First-principles data

Within hybrid DFT (HSE06), Cl on O's site in amorphous In-Ga oxide (In:Ga = 1:5) (at an O site originally bonded to Ga at 1.83 Å, Ga at 1.95 Å, Ga at 1.95 Å) (remark: a learned potential made the glass; not checked against measurements; one site in one model; includes a lasting rearrangement of the glass) is found to have a Fermi level, counted upwards from the conduction band minimum, at which the ion takes two electrons and parts into a neutral O vacancy and a distant ion (charge +1) of 1.04 eV.

Within HSE06 ΔSCF on r²SCAN+rVV10 geometries, an O atom (bonded to C) of intact adsorbed CO2 on amorphous HfO2 with a surface fluorine density of 6.7 nm⁻² (0.84 nm⁻² coverage) (remark: not checked against measurements; one small patch, and a learned potential made the glass; the surface is metastable, as it has a lower form; a bond of the surface opens; less sure, as electrons probably drifted into a level that the hole pulls down) is found to have a core-level O 1s binding-energy shift (relative to O bonded to C in gaseous CO2) of -0.07 eV.